Computed values

amorphous In-Ga-Zn oxide (In:Ga:Zn = 1:3:6), Zn atom (neighbours O at 1.93, 2.04 and 2.08 Å; H at 1.82 Å; nearest metal Zn at 2.84 Å; 1.69 Å from the defect) at an O vacancy holding one H (charge 0; as H on metal; the missing O was bonded to 1 In, 1 Ga and 2 Zn; nearest metals Zn at 1.7 Å, Zn at 1.9 Å, Ga at 2.2 Å, In at 2.3 Å and Zn at 2.8 Å)
functional: HSE06 on r2SCAN geometries
remark: a learned potential made the glass; it may ionize in a larger cell; this form is never the stable one in HSE06
integrated s spin density within the atom's PAW sphere: 0.035 electrons
n_p↑ − n_p↓ within the atomic PAW sphere: 0.031 electrons
net spin of d character in the atom's projector augmented-wave sphere: 0.014 electrons

non-crystalline Ga₂O₃, Ga atom (neighbours O at 1.89, 1.92, 2.09 and 2.09 Å; nearest metal Ga at 3.05 Å; 1.76 Å from the defect) with the most spin in its sphere at an O vacancy holding one H (charge 0; as H on metal; the missing O was bonded to 3 Ga; nearest metals Ga at 1.8 Å, Ga at 1.8 Å, Ga at 2.5 Å, Ga at 3.1 Å and Ga at 3.4 Å)
functional: LAK on r2SCAN geometries
remark: a learned potential made the glass; this form is never the stable one in HSE06
integrated s spin density within the atom's PAW sphere: 0.137 electrons
n_p↑ − n_p↓ within the atomic PAW sphere: 0.092 electrons
net spin of d character in the atom's projector augmented-wave sphere: 0.003 electrons

underdense amorphous InGaZnO₄ of density 5.24 g/cm³, In atom (neighbours O at 2.05, 2.05, 2.10 and 2.10 Å; nearest metal Zn at 3.24 Å; 3.48 Å from the defect) at interstitial H (charge 0; as H on metal; nearest metals In at 2.3 Å, Ga at 3.1 Å, In at 3.1 Å, Zn at 3.2 Å and In at 3.2 Å)
functional: r2SCAN
remark: a learned potential made the glass; this form is never the stable one in HSE06
integrated s spin density within the atom's PAW sphere: -0.001 electrons
n_p↑ − n_p↓ within the atomic PAW sphere: -0.001 electrons
net spin of d character in the atom's projector augmented-wave sphere: 0.000 electrons

amorphous In-Ga-Zn-O (In:Ga:Zn = 1:1:2), H atom (neighbours Zn at 1.72 Å (which has 4 O), In at 1.85 Å (4 O); nearest O at 2.42 and 2.56 Å) at interstitial H (charge 0; as H on metal; nearest metals Zn at 1.7 Å, In at 1.8 Å, Zn at 2.7 Å, Ga at 3.3 Å and In at 3.4 Å)
functional: HSE06 on r2SCAN geometries
remark: a learned potential made the glass; the structure isn't a minimum in HSE06; this form is never the stable one in HSE06
integrated s spin density within the atom's PAW sphere: 0.089 electrons

amorphous In-Ga-Zn-O (In:Ga:Zn = 1:4:1), Ga atom (neighbours O at 1.84, 1.85, 1.86 and 1.90 Å; nearest metal Ga at 3.13 Å; 3.4 Å from the defect) at interstitial H (charge 0; as a hydroxyl; nearest metals Ga at 2.1 Å, Ga at 2.4 Å, Zn at 2.4 Å, Ga at 2.6 Å and Ga at 3.3 Å)
functional: LAK on r2SCAN geometries
remark: a learned potential made the glass; it may ionize in a larger cell; this form is never the stable one in HSE06
integrated s spin density within the atom's PAW sphere: 0.002 electrons
n_p↑ − n_p↓ within the atomic PAW sphere: 0.000 electrons
net spin of d character in the atom's projector augmented-wave sphere: 0.000 electrons

amorphous In-Ga oxide (In:Ga = 1:2), Ga atom (neighbours O at 1.84, 1.85 and 1.87 Å; nearest metal Ga at 2.75 Å; 1.77 Å from the defect) with the most spin in its sphere at an O vacancy (charge +1; the missing O was bonded to 2 In and 2 Ga; nearest metals Ga at 1.8 Å, In at 2.1 Å, In at 2.2 Å, Ga at 2.5 Å and Ga at 3.8 Å)
functional: HSE06 on r2SCAN geometries
remark: a learned potential made the glass; this form is never the stable one in HSE06
integrated s spin density within the atom's PAW sphere: 0.079 electrons
n_p↑ − n_p↓ within the atomic PAW sphere: 0.095 electrons
net spin of d character in the atom's projector augmented-wave sphere: 0.015 electrons

amorphous In-Ga-Zn-O (In:Ga:Zn = 1:3:2), In atom (neighbours O at 2.04, 2.09, 2.10, 2.19 and 2.28 Å; nearest metal Ga at 3.10 Å; 5.02 Å from the defect) at an O vacancy holding one H (charge 0; as H on metal; the missing O was bonded to 3 Ga; nearest metals Ga at 1.8 Å, Ga at 1.8 Å, Ga at 2.0 Å, Ga at 3.5 Å and Zn at 3.5 Å)
functional: HSE06 on r2SCAN geometries
remark: a learned potential made the glass; it may ionize in a larger cell; this form is never the stable one in HSE06
integrated s spin density within the atom's PAW sphere: 0.006 electrons
n_p↑ − n_p↓ within the atomic PAW sphere: 0.003 electrons
net spin of d character in the atom's projector augmented-wave sphere: 0.001 electrons

a-Ga-Zn-O (cation ratio Ga:Zn = 5:1), O atom (neighbours Ga at 1.83 Å (which has 4 O), Zn at 1.91 Å (4 O), Ga at 1.91 Å (4 O); 2.11 Å from the defect) at an O vacancy (charge +1; the missing O was bonded to 2 Ga and 1 Zn; nearest metals Ga at 1.6 Å, Ga at 1.7 Å, Zn at 2.2 Å, Ga at 2.9 Å and Ga at 3.2 Å)
functional: HSE06 on r2SCAN geometries
remark: a learned potential made the glass; this form is never the stable one in HSE06
integrated s spin density within the atom's PAW sphere: 0.010 electrons
n_p↑ − n_p↓ within the atomic PAW sphere: 0.039 electrons

a-In-Zn-O (cation ratio In:Zn = 1:5), In atom (neighbours O at 2.09, 2.10, 2.14, 2.20 and 2.57 Å; nearest metal Zn at 2.95 Å; 2.24 Å from the defect) at an O vacancy (charge +1; the missing O was bonded to 3 In; nearest metals In at 2.0 Å, In at 2.0 Å, In at 2.2 Å, Zn at 3.2 Å and Zn at 3.2 Å)
functional: r2SCAN
remark: a learned potential made the glass; it may ionize in a larger cell; this form is never the stable one in HSE06
integrated s spin density within the atom's PAW sphere: 0.014 electrons
n_p↑ − n_p↓ within the atomic PAW sphere: 0.020 electrons
net spin of d character in the atom's projector augmented-wave sphere: 0.009 electrons

amorphous In-Ga-Zn-O (In:Ga:Zn = 3:1:2), O atom (neighbours Ga at 1.84 Å (which has 5 O), Zn at 1.93 Å (4 O), In at 2.12 Å (6 O); 2.38 Å from the defect) at interstitial H (charge 0; as H on metal; nearest metals Zn at 1.7 Å, Zn at 1.9 Å, In at 2.7 Å, Ga at 3.1 Å and In at 3.3 Å)
functional: r2SCAN
remark: a learned potential made the glass; the structure isn't a minimum in HSE06; this form is never the stable one in HSE06
integrated s spin density within the atom's PAW sphere: 0.003 electrons
n_p↑ − n_p↓ within the atomic PAW sphere: 0.095 electrons

a-Ga-Zn-O (cation ratio Ga:Zn = 1:5), O atom (neighbours Ga at 1.87 Å (which has 3 O), Zn at 1.92 Å (4 O), Zn at 2.06 Å (4 O), Zn at 2.19 Å (4 O); 2.81 Å from the defect) at an O vacancy (charge +1; the missing O was bonded to 2 Ga and 1 Zn; nearest metals Ga at 1.6 Å, Zn at 2.0 Å, Ga at 2.9 Å, Zn at 3.0 Å and Ga at 3.4 Å)
functional: LAK on r2SCAN geometries
remark: a learned potential made the glass; this form is never the stable one in HSE06
integrated s spin density within the atom's PAW sphere: 0.007 electrons
n_p↑ − n_p↓ within the atomic PAW sphere: 0.066 electrons

amorphous In-Ga-Zn-O (In:Ga:Zn = 2:1:2), H atom (neighbours Zn at 1.74 Å (which has 4 O), Zn at 1.95 Å (4 O); nearest O at 2.37 and 2.44 Å) with the most spin in its sphere at interstitial H (charge 0; as H on metal; nearest metals Zn at 1.7 Å, Zn at 2.0 Å, In at 3.1 Å, Ga at 3.1 Å and Zn at 3.3 Å)
functional: r2SCAN
remark: a learned potential made the glass; the structure isn't a minimum in HSE06; this form is never the stable one in HSE06
integrated s spin density within the atom's PAW sphere: 0.191 electrons